A neutral vacant carbon site (VC) (site 3 of 4) in MoSi₃C₄ (P3m1) (32-atom simulation cell, with respect to the elemental phases) was studied in GGA-PBE, where its E_f equals 0.90 eV.
Within DFT-LDA, a neutral vacant silicon site (VSi) (site 2 of 2) in GeSi₅N₈ (I4̄) (28-atom simulation cell, with respect to the elemental phases) (remark: doubtful: it includes the strain energy of another functional's geometry) is found to have an E_f of 11.31 eV.
A neutral O interstitial in Cu2O (Pn-3m) (24-atom cell, Cu-rich) was studied in GGA-PBE, where its E_f equals 1.38 eV.
A neutral vacant silicon site (VSi) (site 9 of 9) in GeSi₉ (Cm) (supercell of 30 atoms, under silicon-rich conditions) was studied in GGA-PBE (remark: doubtful: it includes the strain energy of another functional's geometry), where its E_f equals 3.14 eV.
Within GGA-PBE, a neutral vacant scandium site (VSc) in scandium chloride (R3̄) (biaxially strained by +1.5% in the (0001) plane, supercell of 32 atoms, chlorine-rich) (remark: doubtful: it includes the strain energy of another functional's geometry) is found to have an E_f of 2.35 eV.
Within r2SCAN meta-GGA, a neutral native oxygen interstitial (Oᵢ) in alpha-quartz silica (supercell of 27 atoms, under oxygen-rich conditions) (remark: doubtful: it includes the strain energy of another functional's geometry) is found to have an E_f of 2.43 eV.
Within MACE-MPA-0 (machine-learned potential), neutral helium at an interstitial site (Heᵢ) in Ba₂SrP₂O₈ (R3̄m) (26-atom simulation cell, with respect to the elemental phases) is found to have an E_f of 0.44 eV.
Within GGA-PBEsol, a neutral As vacancy (next to 3 Al and 1 In) in In4Al3P5As2 (Cm) (42-atom cell, from the pure elements) is found to have an E_f of 3.60 eV.
A neutral Cd vacancy (site 1 of 5) in Cd5S3Se2 (Cm) (30-atom cell, from the pure elements) was studied in r2SCAN meta-GGA, where its E_f equals 4.34 eV.
Within PW91, a neutral vacant fluorine site (VF) (site 4 of 5) in Sr₃CaHF₇ (Amm2) (24-atom simulation cell, with respect to the elemental phases) (remark: doubtful: it includes the strain energy of another functional's geometry) is found to have an E_f of 6.45 eV.
Within GGA-PBE, a neutral P vacancy (site 4 of 5) in AlB4P5 (Cm) (30-atom cell, from the pure elements) is found to have an E_f of 4.98 eV.
Within r2SCAN meta-GGA, a neutral vacant tellurium site (VTe) (next to 3 Cd and 1 Hg) in CdHgTe₂ (P3m1) (36-atom simulation cell, with respect to the elemental phases) (remark: doubtful: it includes the strain energy of another functional's geometry) is found to have an E_f of 1.75 eV.